Computed values

Crystal  Symmetry  System  Theory  Remark  Result
GeS2  P42/nmc  N on S's site  HSE06  -  charge-state transition level (+1/0) referenced to the VBM 0.91 eV; donor ionization energy (+1/0) 1.35 eV; acceptor ionization energy (0/-1) 0.97 eV; charge-state transition level (0/-1) under the CBM 1.30 eV
BaGa(BO3)F2  P6_3/m  point defect V_Ga  r²SCAN with HSE06 band edges  -  charge-state transition level (+3/+2) referenced to the VBM 0.00 eV; charge-state transition level (+3/+2) under the CBM 7.21 eV; charge-state transition level (+2/+1) referenced to the VBM 0.96 eV; charge-state transition level (+2/+1) under the CBM 6.25 eV; charge-state transition level (+1/0) referenced to the VBM 0.97 eV; donor ionization energy (+1/0) 6.24 eV
Hf3SnO8  P2  Fe on Hf's site, site 1c at 0.5 0.5 0  HSE06  further charges may be stable  charge-state transition level (-1/-2) referenced to the VBM 3.83 eV; charge-state transition level (-1/-2) under the CBM 1.68 eV; charge-state transition level (-2/-4) referenced to the VBM 5.06 eV; charge-state transition level (-2/-4) under the CBM 0.45 eV
cubic spinel AgIn5S8  F-43m  point defect V_In, site 4c at 0.25 0.25 0.25  HSE06  further charges may be stable  charge-state transition level (+1/-3) referenced to the VBM 0.70 eV; charge-state transition level (+1/-3) under the CBM 0.25 eV
triclinic CaSi2O5  -  point defect Cl_O, site 2i at 0.07 0.2 0.39  DD-RSH-CAM  -  charge-state transition level (+1/-1) referenced to the VBM 6.40 eV; charge-state transition level (+1/-1) under the CBM 2.58 eV
Ga3AlN4  P-43m  point defect H_i  DD-RSH-CAM  -  charge-state transition level (+1/-1) referenced to the VBM 3.33 eV; charge-state transition level (+1/-1) under the CBM 0.81 eV
BaZrF6  Cmme  K on Ba's site  HSE06  further charges may be stable  acceptor ionization energy (0/-1) 1.26 eV; charge-state transition level (0/-1) under the CBM 7.46 eV
chalcopyrite InGaP2  -  point defect V_Ga  r²SCAN with HSE06 band edges  -  charge-state transition level (+3/+1) referenced to the VBM 0.21 eV; charge-state transition level (+3/+1) under the CBM 1.76 eV; charge-state transition level (-2/-3) referenced to the VBM 1.26 eV; charge-state transition level (-2/-3) under the CBM 0.70 eV
Al2BiSb  I-42d  point defect Fe_Al  r²SCAN+rVV10 with HSE06 band edges  -  acceptor ionization energy (0/-1) 0.58 eV; charge-state transition level (0/-1) under the CBM 0.68 eV
Ruddlesden-Popper distrontium titanate  I4/mmm  point defect La_Sr  r²SCAN with HSE06 band edges  Its formation energy is below zero at every Fermi level, so either the crystal takes up this defect in bulk, or a competing phase that would limit it isn't listed  charge-state transition level (+1/0) referenced to the VBM 3.52 eV; donor ionization energy (+1/0) 0.00 eV
La3CuGeSe7  P6_3  point defect Sb_Ge  HSE06  -  charge-state transition level (+1/0) referenced to the VBM 1.29 eV; donor ionization energy (+1/0) 0.86 eV; acceptor ionization energy (0/-1) 1.48 eV; charge-state transition level (0/-1) under the CBM 0.66 eV
chalcopyrite BeSnAs2  -  point defect Li_Be  DD-RSH-CAM  -  acceptor ionization energy (0/-1) 0.03 eV; charge-state transition level (0/-1) under the CBM 1.30 eV
Ba2NH  R-3m  S on N's site  DD-RSH-CAM  further charges may be stable  charge-state transition level (+1/0) referenced to the VBM 2.41 eV; donor ionization energy (+1/0) 0.00 eV
B-ditantalum pentoxide  -  point defect P_O, site 8f at 0.11 0.45 0.97  HSE06  further charges may be stable  charge-state transition level (+3/-1) referenced to the VBM 3.77 eV; charge-state transition level (+3/-1) under the CBM 0.93 eV
trigonal antimony(III) iodide  -  point defect Al_Sb  r²SCAN+rVV10 with HSE06 band edges  further charges may be stable  acceptor ionization energy (0/-1) 2.33 eV; charge-state transition level (0/-1) under the CBM 0.28 eV; charge-state transition level (-1/-2) referenced to the VBM 2.48 eV; charge-state transition level (-1/-2) under the CBM 0.13 eV
alpha-quartz SiO2  P3221  C on Si's site next to Zr on Si's site  PBE0  -  charge-state transition level (+1/0) referenced to the VBM 1.56 eV; acceptor ionization energy (0/-1) 6.83 eV